DFT results

[r2SCAN+rVV10] HoTeI in #59 (remark: 4f levels left out): calculated band-gap energy = 1.66 eV